GaBP2 [P-4m2]
functional: PET-MAD-S 1.6 (machine-learned potential)
remark: doubtful: the cell and its end members may not have kept one structure
alloy formation enthalpy from the F-43m parent compounds GaP and BP: 223.3 meV atom⁻¹

CoNiGeSi [P21/m]
functional: PBE
DOS near E_F (about ±0.2 eV): 0.423 states/eV per atom

GeSi5 [Imm2], neutral Ge monovacancy (V(Ge)), 30-atom cell
functional: PBEsol
average outward relaxation of the first-neighbor shell around the defect: -0.338 Å
maximum host-atom displacement Δr_max: 0.565 Å

Hf4CoIr3Sb4 [P-43m], Sn on the Sb site (Sn(Sb)), 1 in 8
functional: r2SCAN
calculated widest DOS gap near the Fermi level E_F: 1.254 eV
calculated E_gap (HOMO-LUMO): 0.000 eV